{"compound": "orthorhombic In4PdYb", "space_group": "#63", "method": "r2SCAN meta-GGA", "interband contribution to ε_2 at 0.5 eV": 116, "interband contribution to ε_2 at 0.75 eV": 57, "interband contribution to ε_2 at 1 eV": 38, "interband contribution to ε_2 at 1.25 eV": 38, "interband contribution to ε_2 at 1.5 eV": 33, "interband contribution to ε_2 at 2 eV": 26}
{"compound": "La2NiPd", "space_group": "P21/m", "method": "r2SCAN meta-GGA", "Re(ε) at 633 nm": -2.4, "absorptive part ε_2 of the complex permittivity for 633 nm light": 21}
{"compound": "Ba2Au6Ga", "space_group": "P-3m1", "method": "r2SCAN meta-GGA", "interband contribution to ε_2 at 3 eV": 6.9, "interband contribution to ε_2 at 5 eV": 6.4}
{"compound": "orthorhombic CuPd2Sr2", "space_group": "#71", "method": "r2SCAN meta-GGA", "G [GPa]": 25.6, "E-modulus [GPa]": 67.1, "Poisson's ratio ν": 0.31, "mass per unit volume [g cm⁻³]": 6.48, "bulk modulus [GPa]": 59.5, "A_U": 0.64}
{"compound": "tetragonal Ir2SrZn2", "space_group": "#139", "method": "r2SCAN meta-GGA", "nearest-neighbour spacing d(Ir–Ir) [Å]": 2.40, "distance between the nearest iridium and zinc atoms [Å]": 2.55, "distance between the nearest strontium and iridium atoms [Å]": 3.30}
{"compound": "triclinic C24H24N10O2Pd", "space_group": "#2", "method": "r2SCAN+rVV10 shifted to the HSE06 gap", "RI (long-wavelength limit)": 1.86, "optical permittivity ε_opt": 3.45, "refractive index at 589 nm": 1.92, "birefringence in the long-wavelength limit": 0.425, "Δn at 589 nm": 0.489, "Abbe number": 16}
{"compound": "FeZn13", "space_group": "C2/m", "method": "r2SCAN meta-GGA", "site-projected magnetic moment of Fe [Bohr magnetons]": 1.97}
{"compound": "monoclinic Cs3LaSe6Y2", "space_group": "#12", "method": "r2SCAN+rVV10 shifted to the HSE06 gap", "lowest photon energy with direct absorption coefficient α_dir ≥ 1 μm⁻¹ [eV]": 3.27, "theoretical E_onset − E_g [eV]": 0.54, "lowest photon energy with direct absorption coefficient α_dir ≥ 10 μm⁻¹ [eV]": 3.41, "α_dir(589 nm) [per μm]": 0.00, "η_max of an ideal 0.5 μm thick solar cell (direct transitions only) [%]": 2.2}
{"compound": "tetragonal MoPd2Pt", "space_group": "#139", "method": "r2SCAN meta-GGA", "molybdenum electric field gradient (V_zz) [×10²¹ V/m²]": 3.02, "molybdenum electric field gradient (EFG) asymmetry parameter": 0.00, "absolute value of eQV_zz/h at the molybdenum nucleus [MHz]": 1.61, "highest nuclear quadrupole resonance frequency of molybdenum [MHz]": 0.482, "palladium electric field gradient (V_zz) [×10²¹ V/m²]": 0.96, "palladium electric field gradient (EFG) asymmetry parameter": 0.00}
{"compound": "orthorhombic HfMo", "space_group": "#74", "method": "r2SCAN meta-GGA", "nearest-neighbour spacing d(Mo–Mo) [Å]": 2.60, "distance between the nearest hafnium and molybdenum atoms [Å]": 2.89}
{"compound": "orthorhombic Cl2I2Tc", "space_group": "#71", "method": "r2SCAN+rVV10", "Tc-projected spin moment magnitude from a calculation with spin-orbit coupling [Bohr magnetons]": 1.64}
{"compound": "KCuTiSeS2", "space_group": "P21/m", "method": "r2SCAN meta-GGA", "selenium electric field gradient (V_zz) [×10²¹ V/m²]": 9.66, "selenium electric field gradient (EFG) asymmetry parameter": 0.86}
{"compound": "tetragonal AlHf6Sn", "space_group": "#123", "method": "r2SCAN meta-GGA", "plasma frequency ω_p [eV]": 2.99, "root-mean-square Fermi velocity [×10⁵ m/s]": 3.04, "ρ_0 × λ [×10⁻¹⁶ Ω m²]": 18.5, "minimum plasma energy ħω_p [eV]": 2.54, "ħω_p (max) [eV]": 3.19, "ρλ product along the best axis [×10⁻¹⁶ Ω m²]": 16.4}
{"compound": "orthorhombic Bi2O8RuY", "space_group": "#65", "method": "r2SCAN meta-GGA", "Ru-projected spin moment magnitude from a calculation with spin-orbit coupling [Bohr magnetons]": 1.39}
{"compound": "rhombohedral Al8MgNi6", "space_group": "#148", "method": "r2SCAN meta-GGA", "remark": "metallic, and in good metals electrons carry most of the heat", "Pugh ratio (K/G)": 1.53, "speed of sound (longitudinal) [km s⁻¹]": 7.27, "sound velocity v_T (shear mode) [km s⁻¹]": 4.30, "Debye sound velocity v_D [km s⁻¹]": 4.76, "Debye temperature θ_D [K]": 591, "glass limit of κ_lat [W/mK]": 1.5}
{"compound": "rhombohedral Ca4O6Pd", "space_group": "#167", "method": "r2SCAN meta-GGA", "G [GPa]": 60.7, "E-modulus [GPa]": 156, "Poisson's ratio ν": 0.28, "mass per unit volume [g cm⁻³]": 4.33, "bulk modulus [GPa]": 119, "A_U": 0.53}